Computed values

r2SCAN+SOC gives Hf₃TaSb₄ [R3] a formation energy of -0.46 eV per atom.

DFT (PBEsol) gives 2H-YCuO2 [P63/mmc] a formation energy of -2.41 eV per atom.

DFT (r2SCAN) predicts that Hg2As3Br [C2/c] has a formation energy of -0.25 eV per atom.

DFT (PBEsol) gives Ca₂Zn₃Ge [Pmc2₁] a formation energy of -0.42 eV per atom.

LAK gives Ag₂GeS₂Se [Cmc2₁] (remark: doubtful: it includes the strain energy of another functional's geometry) a formation energy of -0.36 eV per atom.

TM gives Mg4NiCu [P4/mcc] (remark: doubtful: it includes the strain energy of another functional's geometry) a formation energy of -0.06 eV per atom.

DFT (r2SCAN) predicts that CsSnBiBr6 [P-31c] (remark: doubtful: it includes the strain energy of another functional's geometry) has a formation energy of -1.23 eV per atom.

DFT (r2SCAN) predicts that triclinic La₂W₂O₉ (remark: doubtful: it includes the strain energy of another functional's geometry) has a formation energy of -3.05 eV per atom. Experimentally, it has a formation enthalpy of -3707 kJ/mol.

DFT (r2SCAN) predicts that CaO₂ (calcium dioxide) [Pna2₁] has a formation energy of -2.20 eV per atom. Experimentally, CaO2 (C11, I4/mmm) has a formation enthalpy of -652.7 kJ/mol, or -2.255 eV/atom (298.15 K).

r2SCAN+rVV10 gives ordered YAs₀.₂Sb₀.₈ [I4/mmm] a formation energy of -1.48 eV per atom.

DFT (r2SCAN) predicts that Ti₅S₄ [I4/m] has a formation energy of -1.45 eV per atom.

rVV10 predicts that W₃ReSe₇Te [Pm] has a formation energy of -0.28 eV per atom.

DFT (r2SCAN) gives La₄Sn₃ [I4̄3d] a formation energy of -0.94 eV per atom.

DFT (r2SCAN) gives SrCaPd2P2 [Pmm2] a formation energy of -1.12 eV per atom.

vdW-DF gives CrMoFe [Cmmm] (remark: doubtful: it includes the strain energy of another functional's geometry) a formation energy of 0.15 eV per atom.

SCAN+rVV10 predicts that Mg₂Sc₂Cu [I4/mmm] (remark: doubtful: it includes the strain energy of another functional's geometry) has a formation energy of -0.17 eV per atom.

DFT (PBEsol) gives HfTi₂Mn₈Zn [P3m1] a formation energy of -0.23 eV per atom.

r2SCAN+D3(BJ)-ATM predicts that Y₃PtIn₃Sn₂ [P6̄2m] has a formation energy of -0.82 eV per atom.

PET-OMAD-S (machine-learned potential) gives TiV₅W₆ [Immm] a formation energy of -0.06 eV per atom.

DFT (PBEsol) predicts that La₆Ag₂Zn [P3̄m1] has a formation energy of -0.11 eV per atom.

PET-OMAD-S (machine-learned potential) predicts that Mg₃HfAu₄ [P4/mmm] has a formation energy of -0.58 eV per atom.

hybrid DFT (HSE06) gives V₂Ru [P3̄m1] (remark: doubtful: it includes the strain energy of another functional's geometry) a formation energy of -0.35 eV per atom.

PET-OMat-S (machine-learned potential) predicts that BaCaCo5Ge4 [Cm] has a formation energy of -0.30 eV per atom.

DFT (PBEsol) gives Zn₂SnSiAs₄ [P1] a formation energy of -0.12 eV per atom.